Q: What does r2SCAN give for Mn substituted for Ti at the (113) twin boundary in TiSi$_2$ (C54 structure) (solute density 1.4 per nm², axis labels chosen so that a < b < c) (remark: the functionals differ on the solute's moment)?
A: The local magnetic moment on the Mn solute is 1.64 μB.

Task: estimate the LDA result for Mn at the Σ3 (111)[1-10] symmetric tilt grain boundary (coherent twin) in fcc Ir (substituting for Ir, 5.21 solute atoms per nm²).
Answer: local magnetic moment on the Mn solute 2.08 μB